Simulation summary

[r2SCAN] orthorhombic Pt1 Rh2 (No. 71): average Bader charge of Rh = 0.12 e, average Bader charge of Pt = -0.25 e